Calculated properties

Task: estimate the r2SCAN+SOC result for the (10-10) surface of ScPd2Ga [P63/mmc] (7.4 Å film).
Answer: density of states within about 0.2 eV of the Fermi level 0.634 states/eV per atom